Calculated properties

Crystal	Space group	Functional	E_form [eV/atom]
DyRhSi	I41md, #109	r2SCAN meta-GGA	-1.05
LiFeAsO4 (lithium iron arsenate)	Pc, #7	r²SCAN+U	-1.75
BaMnTc2O6	R3, #146	r²SCAN+U	-2.08
U2Co2Al	P4/mbm, #127	r2SCAN meta-GGA	-0.15
Cr2H3(NH2)3	Cmm2, #35	r²SCAN+rVV10	-0.31
LaBiOS2	P21/m, #11	r²SCAN+rVV10	-1.98
AlSi3C4H	P-3m1, #164	r2SCAN meta-GGA	-0.19
Ni2ZnAl	Fm-3m, #225	GGA-PBE	-0.45
CsTaVO5	C2/m	r2SCAN meta-GGA	-2.78
Ti3Ru3AlGe2	P-62m	r2SCAN meta-GGA	-0.72
MnFe3Al2	Cmmm, #65	GGA-PBEsol	-0.21
Gd3MgRu2	P4/mmm, #123	r2SCAN meta-GGA	-0.24
Li7Sb3S11	P1, #1	r2SCAN meta-GGA	-0.85
Ca7Gd2O10	R-3m, #166	r2SCAN meta-GGA	-3.27
CsAu(CN)2	R-3m, #166	r²SCAN+rVV10	-0.10
La2Be2TiO7	P-421m, #113	r2SCAN meta-GGA	-3.42